LaAgZn₁₁ [No. 12] by r2SCAN meta-GGA → plasma energy ħω_p 5.24 eV, r.m.s. Fermi speed 8.51 ×10⁵ m/s, figure of merit ρ_0λ 16.1 ×10⁻¹⁶ Ω m², ħω_p,min 4.41 eV, maximum plasma frequency 6.36 eV, resistivity–mean free path product along the best axis 11.9 ×10⁻¹⁶ Ω m²